Crystal	Symmetry	System	Functional	Remark	Result
BiC4Y8	C2/m	Y_i[0] defect, 26-atom cell, from the pure elements	LDA	doubtful: it includes the strain energy of another functional's geometry	ΔEf 2.45 eV
Bi2IO4Yb	P4/mmm	Bi_I[0] defect, 32-atom cell, from the pure elements	r2SCAN	doubtful	ΔEf 2.79 eV
TaNbP2	C2	-	HSE06	-	calculated ε(lowest unoccupied) − ε(highest occupied) 0.031 eV
Cr4Ni(001) slab	Fmmm	9.9 Å film	N12	-	D(E) averaged from about 0.2 eV below to about 0.2 eV above EF 1.257 states/eV per atom
BaCu2Ni(11-20) slab	R3m	6.3 Å film	r2SCAN	-	average nearest-neighbor distance 2.483 Å; height difference between the highest and lowest nuclei in the film 5.072 Å; closest atom–atom distance 2.334 Å
Ag10AuPt	Cm	-	PBEsol	-	D(E) averaged from about 0.4 eV below to about 0.4 eV above EF 0.294 states/eV per atom; mixing enthalpy with respect to Amm2 AuAg5 and Amm2 PtAg5 -4.348 meV/atom
CaNO2Ta(100) slab	I4/mcm	10.9 Å film	r²SCAN+D3(BJ)	-	electron affinity (EA) 3.14 eV
AgAu5Pd2	Pbam	-	r2SCAN	-	D(E) averaged from about 0.4 eV below to about 0.4 eV above EF 0.317 states/eV per atom
S5Sc8Se2Te3	P1	-	r2SCAN	-	density 4.348 g/cm^3; average nearest-neighbor distance 2.644 Å; cell length a 6.684 Å; b-axis lattice constant 7.667 Å; cell parameter along the c axis 8.653 Å; avg. distance from Te to its 4 NNs 2.855 Å
Ge3N4 (germanium(IV) nitride)	I41/amd	Co_Ge defect (4-fold site), 1 in 12	r2SCAN	-	ΔE_sub 2.81 eV
NiIn6Bi2	P-62m	-	r2SCAN	-	E_form 0.00 eV atom⁻¹
Al8Cr	I4/mmm	Cr_Al[0] defect (next to 11 Al and 1 Cr), 27-atom cell	PBEsol	doubtful	D(E) averaged from about 0.4 eV below to about 0.4 eV above EF 0.517 states/eV per atom; near-EF spin polarization 3.04 %; net μ_spin per cell 5.184 μB; largest atomic spin magnetic moment 2.218 μB